Calculated properties

compound, symmetry, method, remark, BaAl2Po4–BaIn2Po4 mixing energy (I422 endmembers as reference) [meV atom⁻¹]
InAlBaPo4, "I222, No. 23", HSE06 hybrid DFT, doubtful: it includes the strain energy of another functional's geometry, 2.378